Calculated properties

At the LAK on r2SCAN geometries level, an O atom (bonded to 2 In, 1 Ga and 1 Zn; 3.94 Å from the defect) at an O vacancy holding two H (charge +2; as one H on metal and a hydroxyl; the missing O was bonded to 2 In and 1 Zn; nearest metals In at 2.1 Å, In at 2.1 Å, Zn at 2.6 Å, Zn at 3.6 Å and Zn at 3.6 Å) in underdense amorphous InGaZnO4 of density 5.53 g/cm³ (remark: such values missed their lab check; a learned potential made the glass; the sign means little, as η is near 1) shows a quadrupole coupling C_Q of ¹⁷O of -2.32 MHz.
At the r2SCAN level, an O atom (bonded to 1 In and 4 Zn; 3.12 Å from the defect) at an O vacancy holding one H (charge -1; as H on metal; the missing O was bonded to 1 In, 1 Ga and 2 Zn; nearest metals Zn at 1.6 Å, In at 1.6 Å, Zn at 2.1 Å, Zn at 2.4 Å and Ga at 2.9 Å) in a-InGaZnO (In:Ga:Zn = 1:1:4) (remark: such values missed their lab check; a learned potential made the glass; it may ionize in a larger cell; metals trap two of the electrons, and in HSE06 such forms are almost never as stable as charge +1) shows a quadrupole coupling C_Q of ¹⁷O of -2.50 MHz and a field-gradient asymmetry η of 0.26.